Computed values

tungsten(IV) sulfide, PKA on the S sublattice, 2H phase, one run with a 9.09 eV PKA bonded to 3 W atoms, 150-atom cell at 0 K, r2SCAN+rVV10 lattice constants, PKA launched ~3° off [000-1] and 128° from the vector to a bonded neighbour, aimed 0.2 Å wide of the W atom 4.7 Å in front; r2SCAN (remark: not checked against measurements); E_stored (relaxed defect configuration): 6.51 eV
amorphous In-Ga-Zn-O (In:Ga:Zn = 3:1:2), Ga atom (bonded to 5 O; 2.44 Å from the defect) at interstitial H (charge -1; as a hydroxyl; nearest metals Ga at 2.4 Å, Ga at 2.5 Å, In at 2.6 Å, In at 2.7 Å and Zn at 3.2 Å); LAK on r2SCAN geometries (remark: such values missed their lab check; a learned potential made the glass; it may ionize in a larger cell; metals trap two of the electrons, and in HSE06 such forms are almost never as stable as charge +1); quadrupole interaction constant C_Q of the ⁷¹Ga nucleus: 9.0 MHz
anatase TiO2 in I41/amd, Cr on Ti's site, net spin 2 μB at charge 0 and 3 μB at charge -1; DD-r2SCAN (remark: the carrier changes its orbital on the way; the host also self-traps holes; such barriers missed their lab check, and real ones can be far lower); hole capture barrier from Marcus theory (initial charge state -1): 0.13 eV
TiC in Fm-3m, Rh on C's site; PBEsol on r2SCAN geometries (remark: not checked against measurements); dissolution energy of Rh with bulk Rh and diamond as reference states: 5.07 eV
the aqueous cleavage of the Al-Sb bond of AlCl2(H2O)-SbH2 (a cluster model of AlSb) by H3PO4, 3 further explicit waters, etchant at 1 mol/L, a path on which the metal first binds the new group; LC-ωPBE-D3(BJ)/SMD//B3LYP-D4 (remark: this method missed its lab check; the change with temperature is unreliable; the metal has fewer neighbors than in many solids, so may react far more easily than its film; the metal may hold too few waters; ωB97M-V's barriers on metals are below measured ones); log10 of the Eyring rate constant per bond (s⁻¹) at 80 °C and 1 M etchant: 7.9; log10 of the Eyring rate constant per bond (s⁻¹) at 160 °C and 1 M etchant: 6.7
amorphous Ga-Zn-O with Ga:Zn = 1:5, O atom (bonded to 1 Ga and 2 Zn; 3.29 Å from the defect) at interstitial H (charge +1; as a hydroxyl; nearest metals Zn at 2.5 Å, Zn at 2.5 Å, Ga at 2.7 Å, Zn at 2.9 Å and Zn at 3.3 Å); HSE06 on r2SCAN geometries (remark: such values missed their lab check; a learned potential made the glass); NQCC C_Q for ¹⁷O: 5.75 MHz
Si(110) surface with each topmost Si atom bonded to one H atom, etch step (*Si)(*SiH)2Si• + PF5(g) → (*Si)(*SiH)2SiF + PF4(g) (the dangling bond taking F from PF5), computational cell spanning 1.25 nm² in the surface plane; transition-state theory on r2SCAN+rVV10 (remark: this method missed its lab check on barriers; semilocal DFT tends to lower or remove radicals' barriers); log base 10 of the number of barrier crossings per second per open site from the gas at 25 °C and 1 Torr: -4.1; log base 10 of the number of barrier crossings per second per open site from the gas at 250 °C and 1 Torr: -1.8; log base 10 of the number of barrier crossings per second per open site from the gas at 600 °C and 1 Torr: -0.3; log10 k (k in s⁻¹, reaction from the adsorbed state, 25 °C): 4.1; log10 k (k in s⁻¹, reaction from the adsorbed state, 250 °C): 7.5
wolfram in Im-3m, No. 229, ordered alloy with iridium at a site fraction x = 1/16 on the tungsten sublattice, W15Ir (Pm-3m), neutral cell, [100] uniaxial tension with lateral and shear stresses relaxed; r2SCAN; lateral strain ε_lat normal to the plane containing the load axis and [010] at 1% longitudinal tensile strain: -0.3 %; lateral strain ε_lat normal to the plane containing the load axis and [010] at 2.5% longitudinal tensile strain: -0.7 %; lateral strain ε_lat normal to the plane containing the load axis and [010] at 5% longitudinal tensile strain: -1.4 %; lateral strain ε_lat normal to the plane containing the load axis and [010] at 7.5% longitudinal tensile strain: -2.2 %; lateral strain ε_lat normal to the plane containing the load axis and [010] at 10% longitudinal tensile strain: -3.0 %; lateral strain ε_lat normal to the plane containing the load axis and [010] at 12.5% longitudinal tensile strain: -3.9 %
amorphous In-Ga-Zn-O (In:Ga:Zn = 2:3:1), Zn atom (bonded to 5 O; 3.39 Å from the defect) at an O vacancy (charge 0; the missing O was bonded to 3 In; nearest metals In at 1.8 Å, In at 2.0 Å, In at 2.5 Å, Zn at 3.4 Å and Ga at 3.5 Å); r2SCAN (remark: such values missed their lab check; a learned potential made the glass; the sign means little, as η is near 1); C_Q(⁶⁷Zn): -12.1 MHz; asymmetry parameter of the nuclear quadrupole interaction: 0.92
gallium mononitride in P6_3mc, No. 186, PKA on the N sublattice, WZ, 4 bonds to Ga, 192-atom cell, 0 K, knock-on ≈3° off [000-1], 3° from head-on with a bonded atom, impact parameter b = 0.1 Å to Ga 1.9 Å ahead; r2SCAN molecular dynamics (remark: the pseudopotentials are a few % off in the closest collision); maximum PKA displacement at a recoil energy of 67.5 eV: 4.66 angstrom; maximum PKA displacement at a recoil energy of 74 eV: 6.08 angstrom
alpha-Al2O3 in R-3c, Hf on Al's site next to a vacancy of O, charge -1, spin 1, about C1 symmetry, nucleus: O with 4 Al at 1.82 to 1.97 Å, 3.15 Å from the atom with the most spin; r2SCAN on HSE06 geometries (remark: the ground state is unsure; in a test radical the isotropic part was over 25% off the all-electron value); ¹⁷O isotropic hyperfine coupling constant: -27.0 MHz; ¹⁷O anisotropic hfi parameter (A∥ − a)/2: -3.22 MHz
zinc-blende ZnS(110), with one H2S for each top Zn, a third of them split into SH and H, band of the scissor of SH2 bonded to Zn (3 modes per cell) at the reacting site after the step S-H* + MoO2Cl2 → S-MoO2Cl* + HCl, 1.2 nm² cell; PBEsol (remark: not checked against measurements; the product may have lower forms); IR intensity per cell from the dynamic dipole normal to the surface: 1.7 km/mol
bare Rh(111) surface, band of the rock of CH3 bonded to three Rh (2 modes per cell) at the reacting site after the step InMe3 → InMe2* + Me*, cell covering 1.0 square nanometres; rev-vdW-DF2 (remark: such values missed their lab check in r2SCAN+rVV10; the product may have lower forms); intensity-weighted mean harmonic frequency: 460 cm⁻¹
4H-carborundum, defect pair of S replacing C and vanadium replacing Si, 4H polytype, charge 0, spin 3/2, on the quasi-cubic site of C and the quasi-cubic site of Si, about Cs symmetry, nucleus: S with 3 Si at 2.17 Å and 1 V at 2.30 Å, part of the defect, 2.3 Å from the atom with the most spin; PBEsol on HSE06 geometries; ³³S nuclear quadrupole coupling constant: 6.35 MHz; Voronoi spin population of the atom: 0.089 electrons
protonolysis reaction TiBr2I2(g) + HI(g) → TiBrI3(g) + HBr(g); ωB97M-V//ωB97X-D3(BJ); Eckart-barrier tunneling enhancement factor at the highest saddle point at 100 °C: 1.2; Eckart-barrier tunneling enhancement factor at the highest saddle point at 200 °C: 1.1; Eckart-barrier tunneling enhancement factor at the highest saddle point at 300 °C: 1.1; Eckart-barrier tunneling enhancement factor at the highest saddle point at 400 °C: 1.1
amorphous In-Ga-Zn oxide (In:Ga:Zn = 1:1:4), O atom (bonded to 2 In and 2 Zn; 2.02 Å from the defect) at interstitial H (charge +1; as a hydroxyl; nearest metals Zn at 2.4 Å, Zn at 2.5 Å, Zn at 2.5 Å, Zn at 2.7 Å and In at 3.2 Å); r2SCAN (remark: such values missed their lab check; a learned potential made the glass); NQCC C_Q for ¹⁷O: 2.82 MHz; asymmetry parameter of the nuclear quadrupole interaction: 0.83
2H-MoTe2 (P63/mmc) with Sb on 6.25% of the Te sites (1.6×10²¹ cm⁻³), bulk layered crystal, periodic array of neutral dopants, at the undoped r2SCAN+rVV10 lattice, no spin-orbit coupling; TASK on r2SCAN+rVV10 geometries (remark: not checked against measurements); VBM energy of the doped crystal relative to the pristine VBM, after alignment at the host cores: 0.317 eV; spectral weight PKm(k) of the valence band edge state: 70 %; antimony character of the valence band edge: 14 %; dopant-induced CB edge shift (host-core reference): 0.055 eV; spectral weight retained by the conduction band edge: 93 %; projection of the CBM state onto Sb: 0.9 %
Ga on As's site near the interface of Al2O3 on cation-terminated In0.5Ga0.5As(001), 2.6 Å into the In0.5Ga0.5As from interface 1, the upper cation-terminated (001) face of In0.5Ga0.5As against Al2O3, at a site bonded to 2 Ga + 2 In; TASK (remark: one site in one model; includes a wider rearrangement of the stack; not converged with the cell's size; its depth differs with its charge; the same calculation in HSE06 missed its lab check); +2/0 trap level above the In0.5Ga0.5As valence band edge: 0.12 eV
wurtzite aluminium nitride, defect pair of Ga replacing Al and the N self-interstitial, charge +2, spin 1/2, about C1 symmetry, nucleus: Al with 4 N at 1.83 to 2.00 Å, 2.48 Å from the atom with the most spin; PBEsol on HSE06 geometries; quadrupole coupling constant CQ(²⁷Al): 20.4 MHz; Voronoi spin population of the atom: 0.023 electrons
monoclinic ZrO2 in P21/c, Ru on Zr's site, charge -1, spin 1/2, about C1 symmetry, nucleus: Zr with 7 O at 2.05 to 2.27 Å, 3.17 Å from the atom with the most spin; HSE06 (remark: hardly checked against measurements for such a metal; the isotropic part is numerically unsure by about 3 MHz; the isotropic part lacks core polarization); ⁹¹Zr hyperfine interaction tensor eigenvalue closest to zero: -10.8 MHz; A(⁹¹Zr) principal value (middle in magnitude): -11.7 MHz; ⁹¹Zr hyperfine interaction tensor eigenvalue of greatest magnitude: -13.4 MHz
free-standing (-111) slab of monoclinic (P21/c) Hf0.5Zr0.5O2 with 6 cation layers, Hf and Zr in alternate planes, bare, doped with 1 Ta for Hf and 1 N for O per 44 Å² cell, dopants in the outermost cation layer; LDA on r2SCAN+rVV10 geometries (remark: not checked against measurements); energy of solution with monoclinic TaON as reactant and monoclinic HfO2 as product: 0.098 eV per Ta; vacuum-level step change ΔΔE_vac (doped minus undoped, dopant side minus opposite side): -0.23 eV
amorphous SiC:H dielectric whose H atomic fraction is 42% (represented by Si40C44H60), reaction Si-H + CH3OH → Si-OCH3 + H2 of one molecule with one Si-H bond, one typical 1.48 Å Si–H bond, bonded neighbours: 1 H and 3 C for the target Si, 1 Si for the outgoing H; r2SCAN+rVV10 (remark: this method missed its lab check on reaction energies; the glass is a bond-switching model); energy change on reaction (starting from the free gas and the empty glass, by-product lost to the gas phase, negative if energetically favoured): 0.04 eV
amorphous In-Ga oxide (In:Ga = 1:2), Ga atom (bonded to 4 O at 1.79 to 1.92 Å), defect-free, quenched sample 5; HSE06 on r2SCAN geometries (remark: such values missed their lab check; a learned potential made the glass); quadrupole interaction constant C_Q of the ⁷¹Ga nucleus: 21.9 MHz
amorphous Ga-Zn-O with Ga:Zn = 2:1, O atom (neighbours Ga at 1.80 Å (which has 4 O), Zn at 1.88 Å (4 O), Ga at 2.02 Å (5 O)), defect-free, melt-quenched sample 1, broadened by 1 eV, energy scale aligned to the experimental peak of ZnO; LAK with a full core hole on r2SCAN geometries (remark: such values missed their lab check; a learned potential made the glass); rising-edge energy at 0.25 Mb in the O K-edge absorption spectrum: 532.32 eV; O K-edge XAS intensity-weighted average energy (IWAE, 528–548 eV): 538.98 eV; O K-edge XAS peak position (1st of 3 peaks): 534.3 eV; position of the 2nd of 3 oxygen K-edge absorption peaks: 537.8 eV; O K-edge photoabsorption peak location (no. 3 of 3): 544.4 eV
2H-molybdenum(IV) sulfide, Ti replacing Mo, total magnetization (μB): 0 for q = 0, 1 for q = -1; DD-r2SCAN (remark: such barriers missed their lab check, and real ones can be far lower); hole capture barrier from Marcus theory (initial charge state -1): 1.11 eV
amorphous Ga2O3, Ga atom (neighbours O at 1.80, 1.82, 1.85 and 1.92 Å; nearest metal Ga at 2.93 Å; 2.25 Å from the defect) at an O vacancy with one H 2.1 Å away (charge 0; as H on metal; the missing O was bonded to 3 Ga; the metals nearest to the vacant site are Ga at 1.1 Å, Ga at 1.8 Å, Ga at 3.0 Å, Ga at 3.5 Å and Ga at 3.7 Å); r2SCAN (remark: not checked against measurements; a learned potential made the glass; this method's Ga and In couplings were 30 to 70% too small in two measured radicals; the isotropic part lacks core polarization; this form is never the stable one in HSE06); ⁶⁹Ga Fermi-contact hyperfine constant: -24.4 MHz; principal ⁶⁹Ga hyperfine coupling constant of smallest magnitude: -21.4 MHz; principal value of A(⁶⁹Ga) with the second-largest magnitude: -25.7 MHz; principal value of A(⁶⁹Ga) with the largest magnitude: -26.2 MHz
clean Ge(100)-p(2×2) with buckled dimers, band of the skeletal bend at Ge bonded to three Ge and N (mixed with the motion of the slab's own bonds; skeletal bend at N bonded to two C and Ge; one mode per cell) at the reacting site after the step Hf(NMe2)4 → Hf(NMe2)3* + NMe2*, cell covering 1.3 square nanometres; PBEsol (remark: another conformer than in r2SCAN+rVV10; the product may have lower forms); vibrational frequency in the harmonic approximation: 289 cm⁻¹
SiO2/4H-SiC (polar faces), Si vacancy with added 3 H (charge -1; 3.4 Å into the 4H-SiC from the interface at the Si face (0001) of 4H-SiC; nearest its centre are H at 1.0 Å, H at 1.0 Å and H at 1.0 Å) in a stack; PBEsol on HSE06 geometries (remark: atoms' shifts narrowly missed their lab check; one small model of the interface); defect-induced initial-state Si 2p binding-energy shift averaged over 2 atoms 3.2 Å from the defect center: -0.91 eV; defect-induced initial-state C 1s binding-energy shift averaged over 3 atoms 3.7 Å from the defect center (lower-valued of 2 site types at that distance): -0.47 eV; initial-state ΔBE(C 1s) due to the defect (single atom, higher ΔBE of 2 site types 3.7 Å from defect center): -0.41 eV
Ag at the coincidence interface of Cu(111) with two sheets of 2H-MoS2, one solute atom per 1.04 nm², with MoS2 strained -0.2% and -0.2% to fit a 19:12 surface-cell match at 6.6° rotation; rev-vdW-DF2 (remark: the same calculation in r2SCAN missed its lab check; an idealized interface, with no sites tried inside the MoS2); free-surface minus interface segregation energy per solute atom (Rice-Wang, negative = embrittling), with the solute on the Cu fracture surface: -0.26 eV
platinum dialuminide in Fm-3m, No. 225, Mn replacing Al, rich limits from the elemental reference phases or the onset of spontaneous vacancy formation, neglecting secondary compound phases; RPBE on r2SCAN geometries (remark: not checked against measurements); Mn impurity formation energy in the Pt-rich limit, referenced to bulk Mn: -0.18 eV; Mn impurity formation energy in the Al-rich limit, referenced to bulk Mn: 1.14 eV
amorphous InGaZnO4 (cooled at 270 K/ps), O atom (bonded to 3 Ga; 3.42 Å from the defect) at an O vacancy (charge +2; the missing O was bonded to 1 In and 2 Ga; nearest metals Ga at 2.0 Å, In at 2.1 Å, In at 2.8 Å, Ga at 3.0 Å and Ga at 3.1 Å); r2SCAN (remark: not checked against measurements; a learned potential made the glass; without the cell's charged background, about 0.2 eV higher per unit of positive charge; with the core hole its sign may differ); O 1s XPS binding energy shift (initial-state approximation) referenced to the mean of all O sites in the defect-free film: 0.95 eV; O 1s binding energy shift in the initial-state approximation, relative to the same atom without the defect: 0.04 eV
a-In2O3, O atom (bonded to 3 In at 2.08 to 2.16 Å), melt-quench model no. 6, without defects; r2SCAN (remark: such values missed their lab check; a learned potential made the glass); NQCC C_Q for ¹⁷O: 6.41 MHz; asymmetry parameter of the nuclear quadrupole interaction: 0.12